Simulation summary

elementary step *AlH2(N(CH3)3) → *AlH2 + *N(CH3)3 on the (110) surface of tungsten by harmonic transition-state theory on optB88-vdW//rev-vdW-DF2 (remark: the same calculation in rev-vdW-DF2 missed its lab check on barriers) => log10 of the forward rate constant in s⁻¹ at 200 °C 2.6, log10 of the forward rate constant in s⁻¹ at 300 °C 4.5, log10 of the forward rate constant in s⁻¹ at 400 °C 5.9, log10 of the reverse rate constant in s⁻¹ at 300 °C, per site at unit coverages 7.5
surface decomposition of CH3CCH* to CH2CCH* + H* on the Si termination of NiSi2(111) by harmonic transition-state theory on optB88-vdW//rev-vdW-DF2 (remark: the same calculation in rev-vdW-DF2 missed its lab check on barriers) => log10 of the forward rate constant in s⁻¹ at 200 °C 2.8, log10 of the forward rate constant in s⁻¹ at 300 °C 4.5, log10 of the forward rate constant in s⁻¹ at 400 °C 5.7, log10 of the reverse rate constant in s⁻¹ at 300 °C, per site at unit coverages 7.6, log10 of the fraction of gas-phase collisions with the surface that lead to reaction at 300 °C 0.0
the reaction CH2OH* → HCHO* + H* on Si-terminated C54-TiSi2(111) by harmonic transition-state theory on optB88-vdW//rev-vdW-DF2 (remark: the same calculation in rev-vdW-DF2 missed its lab check on barriers) => log10 of the forward rate constant in s⁻¹ at 200 °C 6.6, log10 of the forward rate constant in s⁻¹ at 300 °C 7.5, log10 of the forward rate constant in s⁻¹ at 400 °C 8.2, log10 of the reverse rate constant in s⁻¹ at 300 °C, per site at unit coverages 1.9
the reaction MoOCl4* → MoCl4* + O* on Si-terminated tetragonal MoSi2(112) precovered with 19.4 Mo per nm², 1.24 nm² cell by harmonic transition-state theory on RPBE//rev-vdW-DF2 (remark: the surface itself rearranges; the layer rearranges into a lower form than its reference; an adsorbed state may be short-lived; it may split as it lands; the barrier may be far too high, as the path may not begin at the reactant's lowest pose; only an estimate, as no saddle converged; may be too fast, as any rise to the separated fragments isn't counted) => log10 of the forward rate constant in s⁻¹ at 200 °C 10.0, log10 of the forward rate constant in s⁻¹ at 300 °C 10.5, log10 of the forward rate constant in s⁻¹ at 400 °C 10.9
reaction CH2C(CH2)CH2O* + O* → CH2C(CH)CH2O* + OH* on the Ru(10-15) surface by harmonic transition-state theory on rev-vdW-DF2 (remark: this method missed its lab check on barriers) => lg(kf/s⁻¹) at 200 °C, site-normalised, unit coverages -2.5, lg(kf/s⁻¹) at 300 °C, site-normalised, unit coverages 0.2, lg(kf/s⁻¹) at 400 °C, site-normalised, unit coverages 2.1, log10 of the reverse rate constant in s⁻¹ at 300 °C, per site at unit coverages 2.4
the reaction SiHF2* → SiF2* + H* on Ir(211) by harmonic transition-state theory on rev-vdW-DF2 (remark: this method missed its lab check on barriers; the saddle is mainly another motion than the bond's breaking) => log10 of the forward rate constant in s⁻¹ at 200 °C 11.8, log10 of the forward rate constant in s⁻¹ at 300 °C 11.9, log10 of the forward rate constant in s⁻¹ at 400 °C 12.0, log10 of the reverse rate constant in s⁻¹ at 300 °C, per site at unit coverages 0.2
Al(CH3)3Cl* + RuCl3* -> Al(CH3)2Cl* + Ru(CH3)Cl3* on Al-terminated RuAl (100) by harmonic transition-state theory on RPBE//rev-vdW-DF2 (remark: an adsorbate has partly split; a bond is so stretched that an adsorbate may be little more than its pieces; close to its periodic image, so may depend on the cell's size; the barrier may be far too high, as the path may not begin at the reactant's lowest pose; only an estimate, as no saddle converged) => lg(kf/s⁻¹) at 200 °C, site-normalised, unit coverages -4.7, lg(kf/s⁻¹) at 300 °C, site-normalised, unit coverages -1.9, lg(kf/s⁻¹) at 400 °C, site-normalised, unit coverages 0.1
H loss from Ta(NH2)Cl* to give Ta(NH)Cl* and H* on the N-terminated (10-11) facet of epsilon-TaN by harmonic transition-state theory on rev-vdW-DF2 (remark: this method missed its lab check on barriers) => log10 of the forward rate constant in s⁻¹ at 200 °C 5.7, log10 of the forward rate constant in s⁻¹ at 300 °C 7.0, log10 of the forward rate constant in s⁻¹ at 400 °C 7.9, log10 of the reverse rate constant in s⁻¹ at 300 °C, per site at unit coverages -2.5
reaction Rh(CH3)Cl2* + H* → RhCl2* + CH4* on the Rh(111) surface by harmonic transition-state theory on rev-vdW-DF2 (remark: this method missed its lab check on barriers) => lg(kf/s⁻¹) at 200 °C, site-normalised, unit coverages 6.0, lg(kf/s⁻¹) at 300 °C, site-normalised, unit coverages 7.2, lg(kf/s⁻¹) at 400 °C, site-normalised, unit coverages 8.0, log10 of the reverse rate constant in s⁻¹ at 300 °C, per site at unit coverages 4.4
the reaction BO* → B* + O* on Al-terminated Al3Ta(110) by harmonic transition-state theory on RPBE//rev-vdW-DF2 => log10 of the forward rate constant in s⁻¹ at 200 °C -4.0, log10 of the forward rate constant in s⁻¹ at 300 °C -1.1, log10 of the forward rate constant in s⁻¹ at 400 °C 0.9, log10 of the reverse rate constant in s⁻¹ at 300 °C, per site at unit coverages 7.5
elementary step AlH(CH3)F* → Al(CH3)F* + H* at the Al/Rh-terminated (110) surface of RhAl by harmonic transition-state theory on r2SCAN+rVV10//rev-vdW-DF2 (remark: the same calculation in rev-vdW-DF2 missed its lab check on barriers) => log10 of the forward rate constant in s⁻¹ at 200 °C 12.7, log10 of the forward rate constant in s⁻¹ at 300 °C 12.9, log10 of the forward rate constant in s⁻¹ at 400 °C 13.0, log10 of the reverse rate constant in s⁻¹ at 300 °C, per site at unit coverages 13.1, log10 of the fraction of gas-phase collisions with the surface that lead to reaction at 300 °C 0.0
the reaction BHF2* → BHF* + F* on Mo(111) by harmonic transition-state theory on r2SCAN+rVV10//rev-vdW-DF2 (remark: the same calculation in rev-vdW-DF2 missed its lab check on barriers) => log10 of the forward rate constant in s⁻¹ at 200 °C 10.4, log10 of the forward rate constant in s⁻¹ at 300 °C 10.8, log10 of the forward rate constant in s⁻¹ at 400 °C 11.1, log10 of the reverse rate constant in s⁻¹ at 300 °C, per site at unit coverages 7.1, log10 of the fraction of gas-phase collisions with the surface that lead to reaction at 300 °C 0.0
reaction Mo((CH3)3CNH)(NH2)* + H* → Mo(NH2)* + (CH3)3CNH2* on Mo/N-terminated β-Mo2N(001) by harmonic transition-state theory on optB88-vdW//rev-vdW-DF2 (remark: the same calculation in rev-vdW-DF2 missed its lab check on barriers; the program warned about an electronic state; only an estimate, as no saddle converged) => lg(kf/s⁻¹) at 200 °C, site-normalised, unit coverages -8.0, lg(kf/s⁻¹) at 300 °C, site-normalised, unit coverages -4.2, lg(kf/s⁻¹) at 400 °C, site-normalised, unit coverages -1.6
elementary step cyclo[CCH2CHCHCHCHCHCH]* ⟶ cyclo[CCHCHCHCHCHCHCH]* + H* on the Al-terminated (001) facet of θ-phase CuAl2 by harmonic transition-state theory on RPBE//rev-vdW-DF2 => log10 of the forward rate constant in s⁻¹ at 200 °C 4.3, log10 of the forward rate constant in s⁻¹ at 300 °C 6.0, log10 of the forward rate constant in s⁻¹ at 400 °C 7.2, log10 of the reverse rate constant in s⁻¹ at 300 °C, per site at unit coverages 6.2
reaction Al(N(CH3)2)2(iPr-amd)* → Al(N(CH3)2)2* + iPr-amd* on Al/Co-terminated CoAl(110), iPr-amd: N,N'-diisopropylacetamidinate by harmonic transition-state theory on rev-vdW-DF2 (remark: this method missed its lab check on barriers) => log10 of the forward rate constant in s⁻¹ at 200 °C 11.0, log10 of the forward rate constant in s⁻¹ at 300 °C 11.2, log10 of the forward rate constant in s⁻¹ at 400 °C 11.3, log10 of the reverse rate constant in s⁻¹ at 300 °C, per site at unit coverages 6.5, log10 of the fraction of gas-phase collisions with the surface that lead to reaction at 300 °C 0.0
reaction Ni(cyclo[C(CHCH3)CHCHCHCH])(EtCp)* → Ni(EtCp)* + cyclo[C(CHCH3)CHCHCHCH]* on Ni/Si-terminated NiSi(111) by harmonic transition-state theory on RPBE//rev-vdW-DF2 (remark: the barrier may be far too high, as the path may not begin at the reactant's lowest pose) => log10 of the forward rate constant in s⁻¹ at 200 °C 13.0, log10 of the forward rate constant in s⁻¹ at 300 °C 13.1, log10 of the forward rate constant in s⁻¹ at 400 °C 13.1, log10 of the reverse rate constant in s⁻¹ at 300 °C, per site at unit coverages -2.6